Computed values

Ga3In2AlN6 (space group No. 12)
functional: r2SCAN+D3(BJ)
remark: doubtful: the cell and its end members may not have kept one structure
excess enthalpy over a mechanical mixture of R-3m InGaN2 and R-3m AlGaN2: 52.25 meV atom⁻¹